| crystal | symmetry | system | theory | remark | result |
|---|---|---|---|---|---|
| BaGa$_4$ | I4/mmm, #139 | Ge substitutional on Ga (Ge$_\text{Ga}$) (4-fold site), 1 in 20 | PBEsol | - | electronic DOS in a window of about ±0.4 eV centered on the Fermi energy 0.270 states/eV per atom |
| Nb2VC2 | C2/m | (001) surface, 5.5 Å film | optB88-vdW | - | electronic DOS in a window of about ±0.2 eV centered on the Fermi energy 0.749 states/eV per atom |
| PtPd$_2$Ge$_4$ | R$\bar{3}$m, #166 | (11$\bar{2}$0) facet, 5.9 Å film | HSE06 | doubtful: it includes the strain energy of another functional's geometry | γ$_{surf}$ 0.9 J m⁻² |
| V$_{10}$Ge$_7$ | P$\bar{3}$1m, #162 | - | HISS | - | electronic DOS in a window of about ±0.4 eV centered on the Fermi energy 0.454 states/eV per atom |
| Hf$_5$In$_3$ | P4/mmm, #123 | - | HSE06 | - | electronic DOS in a window of about ±0.2 eV centered on the Fermi energy 0.509 states/eV per atom |
| MgC2 | P42/mnm | Nb substituting for Mg, 1 in 16 | N12-SX | - | computed widest gap in the density of states around E$_F$ 2.091 eV; computed occupied-unoccupied gap 1.116 eV; net spin magnetic moment per cell 1 μ_B; maximum site-projected spin moment 0.610 μ_B |
| Pt3SeS3Te2 | P3m1 | neutral Li interstitial, 36-atom cell, from the pure elements | HSE06+D3(BJ) | doubtful: it includes the strain energy of another functional's geometry | formation energy E$_f$ -1.3 eV |
| HfSn4SSe9 | Cm | - | EV93 | - | electron band mass 0.68 m_0 |
| Ba3Sc4O9 | R-3m | - | LDA | doubtful | electron band mass 1.52 m_0 |
| ScNbPd6 | P4/mmm | Au substituting for Pd (next to 4 Nb and 8 Pd), 1 in 24 | r2SCAN | - | electronic DOS in a window of about ±0.4 eV centered on the Fermi energy 0.533 states/eV per atom |
| V2Si2O7 | C2/m | B substituting for Si, 1 in 6 | r2SCAN | - | computed widest gap in the density of states around E$_F$ 0.604 eV; computed occupied-unoccupied gap 0.000 eV |
| Y2IrNiAl | Imm2 | - | PBEsol | - | formation energy from the elements -0.7 eV atom⁻¹ |